DFT results

Calculations on Zn solute atom at the Σ3 (112) symmetric tilt grain boundary about [1-10] in fcc Cu (replacing the most tightly squeezed copper atom, one solute atom for every 0.63 nm²) with r²SCAN (remark: this method missed its lab check) yield a dopant or impurity segregation energy, bulk Cu substitutional site as zero (negative if trapped) of 0.04 eV.
With r²SCAN, we obtain for interfacial Si in the Cu(111)/N-TaN(0001) coincidence interface (N-terminated TaN, WC structure type) (solute on the most compressed Cu site, one per 0.66 nm², 4:3 cell match, 30° rotation, TaN strain -0.6% and -0.6%) (remark: not checked against measurements; an idealized interface, with no sites tried inside the TaN) a dopant or impurity segregation energy, bulk Cu substitutional site as zero (negative if trapped) of -0.50 eV.